Calculated properties

Q: What does PBEsol on r²SCAN geometries give for Sb diffusion by exchange with a vacancy in Mo3Al [Pm-3n] (from substitutional Sb on the Mo sublattice plus an Mo vacancy, the most stable pair having Sb on an Al site) (remark: the same calculation in r2SCAN missed its lab check; an upper bound)?
A: The activation energy of diffusion at a fixed vacancy concentration is 2.04 eV.

Q: What does RPBE on r²SCAN geometries give for Cd diffusion by exchange with a vacancy in ScAl [Pm-3m] (occupying the Al lattice site, associated with a missing Al atom) (remark: the same calculation in r2SCAN missed its lab check; the whole cell distorts, so it may depend on the cell's size; an upper bound)?
A: The activation energy of diffusion at a fixed vacancy concentration is 2.43 eV.

Q: What does PBEsol on r²SCAN geometries give for W diffusion by exchange with a vacancy in TaB2 [P6/mmm] (occupying the Ta lattice site, associated with a missing Ta atom) (remark: the same calculation in r2SCAN missed its lab check)?
A: The activation energy of diffusion at a fixed vacancy concentration is 5.83 eV.

Q: What does DFT (r2SCAN) give for Fe diffusion by exchange with a vacancy in HfN [Fm-3m] (occupying the N lattice site, associated with a missing N atom) (remark: this method missed its lab check)?
A: The activation energy of diffusion at a fixed vacancy concentration is 2.70 eV.

Q: What does DFT (r2SCAN) give for Fe diffusion by exchange with a vacancy in NbSi2 [P6222] (occupying the Nb lattice site, associated with a missing Nb atom) (remark: this method missed its lab check; an upper bound)?
A: The activation energy of diffusion at a fixed vacancy concentration is 4.54 eV.

Task: estimate the PBEsol on r²SCAN geometries result for K diffusion by exchange with a vacancy in MoN [Pnma] (substituting for Mo, with an Mo vacancy partner, cell setting b < c < a) (remark: the same calculation in r2SCAN missed its lab check; the perfect host can distort, which makes this less sure; a structure wasn't relaxed in its final electronic state).
Answer: activation energy of diffusion at a fixed vacancy concentration 2.52 eV

Task: estimate the optB86b-vdW on r²SCAN geometries result for Be diffusion by exchange with a vacancy in Mo2C [Pbcn] (substituting for Mo, with an Mo vacancy partner, cell setting a < c < b) (remark: the same calculation in r2SCAN missed its lab check).
Answer: activation energy of diffusion at a fixed vacancy concentration 2.06 eV

Q: What does optB86b-vdW on r²SCAN geometries give for Hf diffusion by exchange with a vacancy in Ni3Si [Pm-3m] (from substitutional Hf on the Ni sublattice plus an Ni vacancy, the most stable pair having Hf on an Si site) (remark: the same calculation in r2SCAN missed its lab check; an upper bound)?
A: The activation energy of diffusion at a fixed vacancy concentration is 0.62 eV.

Q: What does PBEsol on r²SCAN geometries give for Ir diffusion by exchange with a vacancy in AuAl2 [Fm-3m] (occupying the Al lattice site, associated with a missing Al atom) (remark: the same calculation in r2SCAN missed its lab check)?
A: The activation energy of diffusion at a fixed vacancy concentration is 0.53 eV.

Q: What does optB86b-vdW on r²SCAN geometries give for Sn migration by the vacancy mechanism in RuTi [Pm-3m] (on Ru's site, paired with a vacancy of Ru) (remark: the same calculation in r2SCAN missed its lab check; a structure wasn't relaxed in its final electronic state; an upper bound)?
A: The activation energy of diffusion at a fixed vacancy concentration is 3.89 eV.

Task: estimate the DFT (r2SCAN) result for Ta diffusion by exchange with a vacancy in IrAl [Pm-3m] (occupying the Al lattice site, associated with a missing Al atom) (remark: this method missed its lab check; the ideal crystal is unstable in this method; may not be converged with the cell's size).
Answer: activation energy of diffusion at a fixed vacancy concentration 3.61 eV

Q: What does DFT (r2SCAN) give for Na diffusion by exchange with a vacancy in NbC [Fm-3m] (occupying the Nb lattice site, associated with a missing Nb atom) (remark: this method missed its lab check; an upper bound)?
A: The activation energy of diffusion at a fixed vacancy concentration is 4.71 eV.